{"formula": "IrS2Br", "sg": "R-3m", "xc": "r²SCAN + spin-orbit coupling", "spin splitting ΔE_VB [meV]": 0.00, "VB spin-splitting coefficient α [eV Å]": 0.00, "spin splitting of the conduction band [meV]": 0.00, "k-linear conduction-band spin-splitting coefficient [eV Å]": 0.00}
{"formula": "Nd2ScRhO6", "sg": "P21/c", "xc": "DFT (r2SCAN)", "formation enthalpy [eV/atom]": -3.07}